First-principles data

Compound, Symmetry, Case, Functional, Result, expt.
AgCl (11-20) surface, #160, 10.4 Å thick film, DFT (r2SCAN), electron affinity (EA) 4.77 eV, AgCl (Fm-3m): electron affinity 3 eV
Pd5Au, C2/m, "(100) surface, 9.0 Å film", AM05, work function φ 5.22 eV, -